zinc-blende SiC (3C, F-43m) with 3.12% Pb substitution on the Si sublattice (1.5×10²¹ dopants/cm³) (periodic array of neutral dopants, at the undoped r2SCAN lattice, no spin-orbit coupling) was studied in HSE06 on r2SCAN geometries (remark: this method missed its lab check), where its calculated shift in bandgap energy from the undoped to the doped crystal (host-like band edges) equals 0.000 eV.
Within HSE06 on r2SCAN geometries, Si3Ge in the P-4m2 structure with 2.08% substitution of Si by Be (7.5×10²⁰ cm⁻³) (ordered alloy, periodic array of neutral dopants, site beside 2 Si and 2 Ge, at the undoped r2SCAN lattice, site symmetry mm2, no spin-orbit coupling) (remark: this method missed its lab check; another form is close in energy, and other methods may prefer it) is found to have a calculated shift in bandgap energy from the undoped to the doped crystal (host-like band edges) of -0.147 eV.
InGaZnO4 (R3m) containing 1.4×10²¹ cm⁻³ of Sc_Ga defects (11.1% of Ga sites) (crystal with Ga and Zn in separate layers, periodic array of neutral dopants, at the undoped r2SCAN lattice, no spin-orbit coupling) was studied in TASK on r2SCAN geometries (remark: the same calculation in HSE06 missed its lab check), where its calculated shift in bandgap energy from the undoped to the doped crystal (host-like band edges) equals 0.134 eV.
Si3Ge in the P-4m2 structure with 1.56% substitution of Ge by Bi (1.9×10²⁰ cm⁻³) (ordered alloy, periodic array of neutral dopants, at the undoped r2SCAN lattice, no spin-orbit coupling) was studied in r2SCAN meta-GGA (remark: the same calculation in HSE06 missed its lab check), where its calculated shift in bandgap energy from the undoped to the doped crystal (host-like band edges) equals -0.059 eV.
Within LAK on r2SCAN geometries, Sc-doped InGaZnO4 (R3m, 6.25% of Ga sites, 7.7×10²⁰ cm⁻³) (crystal with Ga and Zn in separate layers, periodic array of neutral dopants, at the undoped r2SCAN lattice, no spin-orbit coupling) (remark: the same calculation in HSE06 missed its lab check) is found to have a calculated shift in bandgap energy from the undoped to the doped crystal (host-like band edges) of 0.075 eV.
Within r2SCAN meta-GGA, Sr-doped ZnO (P63mc, 1.39% of Zn sites substituted, 5.9×10²⁰ cm⁻³) (periodic array of neutral dopants, at the undoped r2SCAN lattice, no spin-orbit coupling) (remark: the same calculation in HSE06 missed its lab check) is found to have a calculated shift in bandgap energy from the undoped to the doped crystal (host-like band edges) of 0.039 eV.
Within r2SCAN meta-GGA, Al:MgZnO2 (Pmc2₁) at [Al] = 6.6×10²⁰ cm⁻³, i.e. 3.12% of the Zn sites (ordered alloy, periodic array of neutral dopants, at the undoped r2SCAN lattice, no spin-orbit coupling) (remark: the same calculation in HSE06 missed its lab check) is found to have a calculated shift in bandgap energy from the undoped to the doped crystal (host-like band edges) of -0.027 eV.
Within TASK on r2SCAN geometries, InP (F-43m) with 6.25% of the In atoms replaced by Hg (1.2×10²¹ cm⁻³) (periodic array of neutral dopants, at the undoped r2SCAN+rVV10 lattice, no spin-orbit coupling) (remark: the same calculation in HSE06 missed its lab check) is found to have a calculated shift in bandgap energy from the undoped to the doped crystal (host-like band edges) of -0.151 eV.
F-43m InSb containing 9.0×10²⁰ cm⁻³ of Si_In defects (6.25% of In sites) (periodic array of neutral dopants, at the undoped r2SCAN+rVV10 lattice, no spin-orbit coupling) was studied in HSE06 on r2SCAN geometries (remark: this method missed its lab check), where its calculated shift in bandgap energy from the undoped to the doped crystal (host-like band edges) equals -0.204 eV.
P-substituted 2H-WSe2 (P63/mmc, 1% of Se replaced, N_P = 3.2×10²⁰ cm⁻³) (bulk layered crystal, periodic array of neutral dopants, at the undoped r2SCAN+rVV10 lattice, no spin-orbit coupling) was studied in LAK on r2SCAN+rVV10 geometries (remark: the same calculation in HSE06 missed its lab check), where its calculated shift in bandgap energy from the undoped to the doped crystal (host-like band edges) equals -0.050 eV.
HfS2 (P-3m1) with Cl on 1.04% of the S sites (3.1×10²⁰ cm⁻³) (bulk layered crystal, periodic array of neutral dopants, at the undoped r2SCAN+rVV10 lattice, no spin-orbit coupling) was studied in LAK on r2SCAN+rVV10 geometries (remark: the same calculation in HSE06 missed its lab check), where its calculated shift in bandgap energy from the undoped to the doped crystal (host-like band edges) equals 0.000 eV.
F-43m ZnSe containing 6.9×10²⁰ cm⁻³ of Al_Zn defects (3.12% of Zn sites) (periodic array of neutral dopants, at the undoped r2SCAN lattice, no spin-orbit coupling) was studied in r2SCAN meta-GGA (remark: the same calculation in HSE06 missed its lab check), where its calculated shift in bandgap energy from the undoped to the doped crystal (host-like band edges) equals 0.002 eV.
Within LAK on r2SCAN geometries, α-Ga2O3:W (R-3c) with W_Ga on 3.12% of Ga sites, 1.3×10²¹ cm⁻³ (periodic array of neutral dopants, at the undoped r2SCAN lattice, site symmetry 3, no spin-orbit coupling) (remark: not checked against measurements; other states lie between the host-like edges) is found to have a calculated shift in bandgap energy from the undoped to the doped crystal (host-like band edges) of 0.121 eV.
Within TASK on r2SCAN+rVV10 geometries, 2H-MoSe2 (P63/mmc) with F on 2.08% of the Se sites (6.7×10²⁰ cm⁻³) (bulk layered crystal, periodic array of neutral dopants, at the undoped r2SCAN+rVV10 lattice, site symmetry m, no spin-orbit coupling) (remark: not checked against measurements; another form is close in energy, and other methods may prefer it; other states lie between the host-like edges) is found to have a calculated shift in bandgap energy from the undoped to the doped crystal (host-like band edges) of 0.021 eV.
Si3Ge in the P-4m2 structure with 0.694% substitution of Si by Te (2.5×10²⁰ cm⁻³) (ordered alloy, periodic array of neutral dopants, site beside 2 Si and 2 Ge, at the undoped r2SCAN lattice, site symmetry mm2, no spin-orbit coupling) was studied in TASK on r2SCAN geometries (remark: not checked against measurements; another form is close in energy, and other methods may prefer it; its carriers are neither clearly free nor bound), where its calculated shift in bandgap energy from the undoped to the doped crystal (host-like band edges) equals -0.030 eV.
wurtzite CdS (P63mc) with I on 1.39% of the S sites (2.8×10²⁰ cm⁻³) (periodic array of neutral dopants, at the undoped r2SCAN+rVV10 lattice, no spin-orbit coupling) was studied in TASK on r2SCAN geometries (remark: the same calculation in HSE06 missed its lab check), where its calculated shift in bandgap energy from the undoped to the doped crystal (host-like band edges) equals -0.024 eV.
Within r2SCAN meta-GGA, F-43m ZnTe containing 2.8×10²⁰ cm⁻³ of N_Te defects (1.56% of Te sites) (periodic array of neutral dopants, at the undoped r2SCAN+rVV10 lattice, no spin-orbit coupling) (remark: the same calculation in HSE06 missed its lab check) is found to have a calculated shift in bandgap energy from the undoped to the doped crystal (host-like band edges) of -0.322 eV.
cubic SrTiO3 (Pm-3m) with Y at 12.5% of the Sr positions and a dopant density of 2.1 × 10²¹ /cm³ (periodic array of neutral dopants, at the undoped r2SCAN lattice, no spin-orbit coupling) was studied in LAK on r2SCAN geometries (remark: the same calculation in HSE06 missed its lab check; forms that distort the whole host were lower), where its calculated shift in bandgap energy from the undoped to the doped crystal (host-like band edges) equals 0.206 eV.
Within r2SCAN meta-GGA, In:MgZnO2 (Pmc2₁) at [In] = 6.6×10²⁰ cm⁻³, i.e. 3.12% of the Zn sites (ordered alloy, periodic array of neutral dopants, at the undoped r2SCAN lattice, no spin-orbit coupling) (remark: the same calculation in HSE06 missed its lab check) is found to have a calculated shift in bandgap energy from the undoped to the doped crystal (host-like band edges) of -0.124 eV.
InSb (F-43m) with Hg on 3.12% of the In sites (4.5×10²⁰ cm⁻³) (periodic array of neutral dopants, at the undoped r2SCAN+rVV10 lattice, no spin-orbit coupling) was studied in LAK on r2SCAN geometries (remark: the same calculation in HSE06 missed its lab check), where its calculated shift in bandgap energy from the undoped to the doped crystal (host-like band edges) equals -0.066 eV.
W-doped InGaZnO4 (R3m, 4% of Zn sites, 4.9×10²⁰ cm⁻³) (crystal with Ga and Zn in separate layers, periodic array of neutral dopants, at the undoped r2SCAN lattice, site symmetry 3m, no spin-orbit coupling) was studied in r2SCAN meta-GGA (remark: the same calculation in HSE06 missed its lab check), where its calculated shift in bandgap energy from the undoped to the doped crystal (host-like band edges) equals -0.011 eV.
Ge-doped InN (P63mc, 2.78% of In sites substituted, 8.9×10²⁰ cm⁻³) (periodic array of neutral dopants, at the undoped r2SCAN lattice, no spin-orbit coupling) was studied in LAK on r2SCAN geometries (remark: the same calculation in HSE06 missed its lab check), where its calculated shift in bandgap energy from the undoped to the doped crystal (host-like band edges) equals -0.054 eV.
Within TASK on r2SCAN geometries, rutile GeO2 (P42/mnm) with F on 2.08% of the O sites (1.5×10²¹ cm⁻³) (periodic array of neutral dopants, at the undoped r2SCAN lattice, no spin-orbit coupling) (remark: the same calculation in HSE06 missed its lab check) is found to have a calculated shift in bandgap energy from the undoped to the doped crystal (host-like band edges) of -0.074 eV.
Ta-substituted rutile GeO2 (P42/mnm) ([Ta] = 2.2×10²¹ cm⁻³, 6.25% of Ge sites) (periodic array of neutral dopants, at the undoped r2SCAN lattice, no spin-orbit coupling) was studied in HSE06 on r2SCAN geometries (remark: this method missed its lab check; other states lie between the host-like edges), where its calculated shift in bandgap energy from the undoped to the doped crystal (host-like band edges) equals 0.305 eV.